{"formula": "CHCN adsorbed on W(110)", "xc": "rev-vdW-DF2", "nearest surface W distance from adsorbate C [angstrom]": 2.16, "nearest surface W distance from adsorbate N [angstrom]": 2.08, "intra-adsorbate C–H bond length [angstrom]": 1.10, "intra-adsorbate C–C bond length [angstrom]": 1.47, "intra-adsorbate C–N bond length [angstrom]": 1.38}